formula  system  method  remark  relative enthalpy at 298 K (vs. separated reactants) [kJ mol⁻¹]
post-abstraction complex for MoI4 + SiH3 → MoI3 + SiH3I (gas phase)  multiplicity = 4  r2SCAN-D4//ωB97X-D3(BJ)  not checked against measurements  -85.3
the reactant complex of the gas-phase protolysis Al(CH3)2Cl + (CH3)2NNH2 → Al(CH3N(CH3)NH)(CH3)2 + HCl  singlet  PW6B95-D3(BJ)//ωB97X-D3(BJ)  not checked against measurements  -127.7